Simulation summary

With r2SCAN+rVV10, we obtain for thortveitite-type Sc2Ge2O7 (space group C2/m) a shear modulus of 60 GPa and a Young's modulus of 160 GPa.

With r²SCAN, we obtain for RhYO3 (space group Pnma) a shear modulus of 78 GPa and a Young's modulus of 207 GPa.